{"formula": "YAgO3", "sg": "R-3c", "case": "on the lattice of YCuO3", "xc": "r²SCAN", "remark": "doubtful", "density of states within about 0.2 eV of the Fermi energy [states/eV per atom]": 0.113}
{"formula": "PtAgF4", "sg": "C2/m", "xc": "LDA", "formation energy from the elements [eV atom⁻¹]": -1.20}
{"formula": "SrAuAs", "sg": "P-6m2", "xc": "HSE06", "density of states within about 0.2 eV of the Fermi energy [states/eV per atom]": 0.026}
{"formula": "tetragonal Ti5Mo4Ru", "sg": "P4/mmm", "xc": "SOGGA", "density of states within about 0.2 eV of the Fermi energy [states/eV per atom]": 1.247}